{"compound": "pristine W(110)", "system": "reaction [C4H11O3Si]H* + HfCl4 → [C4H11O3Si]HfCl3* + HCl at a full inhibitor layer of butyltrihydroxysilane (bound by Si(nBu)(OH)3 → SiC4H11O3* + ½ H2; 5.4 per nm²), cell footprint 1.48 nm²", "method": "r2SCAN+rVV10", "remark": "not checked against measurements; from a constrained structure, not a true saddle", "energy of the transition state with respect to the separated reactants [eV]": 1.59, "activation energy from the adsorbed state [eV]": 1.97}
{"compound": "clean TiN(100)", "system": "reaction [C4H4N]* + Ru(tmm)(CO)3 → [C4H4N]Ru(tmm)(CO)2* + CO (Ru(tmm)(CO)3 = tricarbonyl(trimethylenemethane)ruthenium) at a full inhibitor layer of pyrrole (bound by pyrrole → C4H4N* + ½ H2; 3.9 per nm²), cell footprint 1.78 nm²", "method": "optB88-vdW//r2SCAN+rVV10", "remark": "not checked against measurements; a higher saddle may lie on the way; from a constrained structure, not a true saddle", "energy of the transition state with respect to the separated reactants [eV]": 1.43, "activation energy from the adsorbed state [eV]": 2.53}
{"compound": "pristine Ru(0001)", "system": "reaction Ru(dmbd)(CO)3 → C9H9O3Ru* + H* (by C-H scission; Ru(dmbd)(CO)3 = tricarbonyl(2,3-dimethylbutadiene)ruthenium) at a full inhibitor layer of acetylacetone (enol) (bound by Hacac → C5H7O2* + ½ H2; 2.5 per nm²), cell footprint 1.57 nm²", "method": "r2SCAN+rVV10", "remark": "not checked against measurements; an unconfirmed saddle; its electronic state is in doubt", "energy of the transition state with respect to the separated reactants [eV]": 1.01, "activation energy from the adsorbed state [eV]": 1.80, "increase in TS energy caused by the inhibitor, relative to the uninhibited surface, each at its best site [eV]": 4.87}
{"compound": "a-HfO2 slab with 6.7 surface OH per nm²", "system": "reaction O-H* + Ru(EtCp)2 → O-Ru(EtCp)* + EtCpH (Ru(EtCp)2 = bis(ethylcyclopentadienyl)ruthenium) at a full inhibitor layer of (dimethylamino)trimethylsilane (bound by SiMe3(NMe2) + H* → SiC3H9* + C2H7N; 2.5 per nm²), less one molecule per cell,, cell footprint 1.19 nm²", "method": "optB88-vdW//r2SCAN+rVV10", "remark": "not checked against measurements; from a constrained structure, not a true saddle; one patch of a glass that a learned potential made", "energy of the transition state with respect to the separated reactants [eV]": 1.03, "activation energy from the adsorbed state [eV]": 2.35, "increase in TS energy caused by the inhibitor, relative to the uninhibited surface, each at its best site [eV]": 0.63}
{"compound": "clean (001) surface of C54-type TiSi2", "system": "reaction MoCl5 → MoCl4* + Cl* at a full inhibitor layer of pyridine (bound by pyridine → C5H4N* + H*; 3.8 per nm²), less one molecule per cell,, cell footprint 1.57 nm²", "method": "r2SCAN+rVV10", "remark": "not checked against measurements; the inhibitors move aside, over an unknown barrier; the slab has a lower form", "energy of the transition state with respect to the separated reactants [eV]": -3.98, "activation energy from the adsorbed state [eV]": 0.23, "increase in TS energy caused by the inhibitor, relative to the uninhibited surface, each at its best site [eV]": 3.27}
{"compound": "Cu2O(100) with 5.6 bridging OH per nm² (a model of copper's native oxide)", "system": "reaction C6H6N* + H2 → aniline + H* at a full inhibitor layer of aniline (bound by aniline + OH* → C6H6N* + H2O; 4.2 per nm²), 1.43 nm² cell", "method": "r2SCAN+rVV10", "remark": "this method missed its lab check on layers' densities and losses; a higher saddle may lie on the way; a lower path may exist", "energy of the transition state with respect to the separated reactants [eV]": 1.54, "largest barrier from a minimum on the path itself [eV]": 1.49}
{"compound": "amorphous Si3N4 with surface densities of 4.3 NH2 and 4.3 NH per nm²", "system": "reaction WF6 → WF5* + F* at a full inhibitor layer of acetic acid (bound by AcOH + NH2* → C2H3O2* + NH3; 4.3 per nm²), cell footprint 1.16 nm²", "method": "HSE06-D3(BJ)//r2SCAN+rVV10", "remark": "not checked against measurements; its edge-sharing tetrahedra may be unusually reactive; one patch of a glass that a learned potential made; the slab has a lower form", "energy of the transition state with respect to the separated reactants [eV]": -0.11, "activation energy from the adsorbed state [eV]": 0.40, "increase in TS energy caused by the inhibitor, relative to the uninhibited surface, each at its best site [eV]": 0.38, "reaction energy before product desorption, relative to the separated reactants [eV]": -0.80}
{"compound": "a-Ta2O5 slab with 4.7 surface OH per nm²", "system": "reaction O-H* + MoOCl4 → O-MoCl4(OH)*, cell footprint 1.27 nm²", "method": "HSE06-D3(BJ)//r2SCAN+rVV10", "remark": "r2SCAN+rVV10 missed its lab check on barriers; one patch of a glass that a learned potential made; the slab has a lower form", "energy of the transition state with respect to the separated reactants [eV]": -1.05}